F₄MnTl₂ in I4/mmm by r2SCAN+U -> antiferromagnetic transition temperature 29 K, mean-field critical temperature 72 K, Curie–Weiss temperature -76 K, magnon bandwidth 7.4 meV, highest magnon speed 3.3 km/s
Li₁₂Mn₂O₉ in P1 by HSE06 -> computed direct band gap 2.61 eV
AgBaS₂ScSe in Cmcm by r²SCAN -> mean atomic volume 24.0 Å³/atom
Rh3SbTe in Pmc21 by r²SCAN -> d_NN(Rh–Sb) 2.52 Å, d_NN(Rh–Te) 2.53 Å